Simulation summary

Calculations on ordered In₀.₇₅Ga₀.₂₅As₀.₂₅Sb₀.₇₅ (R3m) with SevenNet-l3i5 (machine-learned potential) yield an atomic volume of 33.2 Å³/atom.

With HSE, we obtain for a neutral vacant indium site (site 2 of 3) in ordered In₀.₃₇₅Ga₀.₂₅Al₀.₃₇₅As (Cm) (calculated in a cell of 48 atoms) a calculated largest energy gap near the Fermi level of 0.936 eV and a calculated HOMO-LUMO gap of 0.000 eV.